DFT results

Calculations on LaRuGe2Si (I4mm, No. 107) with r2SCAN yield a colour CIELAB (L*) of 79, a colour CIELAB (a*) of 0.00, a colour CIELAB (b*) of 7 and a colour CIELAB (C*) of 7. With r2SCAN, we obtain for Au8Zn3In2 (Cmmm) a resistivity times mean free path along worst axis of 11.9 ×10⁻¹⁶ Ω m².